Computed values

In2O3 glass, point defect N_O
functional: DFT-HSE06
remark: this method failed its lab check; a learned potential made the glass
σ[ε(+1/0)] over sites, level referenced to the VBM: 0.52 eV
σ[ε(0/-1)] over sites, level referenced to the VBM: 0.29 eV
σ[ε(+1/-1)] over sites, level referenced to the VBM: 0.21 eV